Task: estimate the r²SCAN+rVV10 result for LiTlI4 [I-4].
Answer: distance between the nearest lithium and iodine atoms 2.74 Å and distance between the nearest thallium and iodine atoms 2.81 Å

Q: What does r²SCAN+rVV10 give for monoclinic Rb2NaAcBr6 [#14]?
A: The distance between the nearest sodium and bromine atoms is 2.90 Å, the distance between the nearest actinium and bromine atoms is 3.01 Å and the distance between the nearest rubidium and bromine atoms is 3.41 Å.

Q: What does r²SCAN give for orthorhombic LaGe [#63]?
A: The nearest-neighbour Ge–Ge distance is 2.68 Å and the distance between the nearest lanthanum and germanium atoms is 3.17 Å.

Q: What does r²SCAN give for tetragonal Y2Au2In [#127]?
A: The nearest-neighbour Au–Au distance is 2.87 Å, the distance between the nearest yttrium and gold atoms is 2.93 Å and the distance between the nearest gold and indium atoms is 3.11 Å.

Task: estimate the r²SCAN result for RbLa(CO3)2 [C2/c].
Answer: distance between the nearest carbon and oxygen atoms 1.27 Å, distance between the nearest lanthanum and oxygen atoms 2.43 Å and distance between the nearest rubidium and oxygen atoms 2.92 Å

Task: estimate the r²SCAN result for tetragonal BaWO4 [#141].
Answer: distance between the nearest tungsten and oxygen atoms 1.78 Å and distance between the nearest barium and oxygen atoms 2.70 Å

Task: estimate the r²SCAN result for monoclinic Rb3NaPbO4 [#14].
Answer: distance between the nearest lead and oxygen atoms 2.08 Å, distance between the nearest sodium and oxygen atoms 2.26 Å and distance between the nearest rubidium and oxygen atoms 2.75 Å

Task: estimate the r²SCAN result for tetragonal Co3FeN4 [#121].
Answer: distance between the nearest iron and nitrogen atoms 1.79 Å and distance between the nearest cobalt and nitrogen atoms 1.85 Å